Calculated properties

1. clean Ta(110), surface Ta atom (bonded to H and 10 Ta; level with the adsorbate-free surface's top heavy atom) beside reacted AlMe2Cl (split into C2H5Al (on Ta), H (on Ta) and Cl (on Ta)), coverage 0.81 per nm²: PBEsol ΔSCF on r²SCAN+rVV10 geometries (remark: its lab check passed, but had no case like this; other products may be lower) BE(Ta 4f7/2) relative to the Fermi edge with single-line experimental calibration 21.84 eV, binding energy offset of the tantalum 4f7/2 photoemission peak from the substrate's own peak 0.28 eV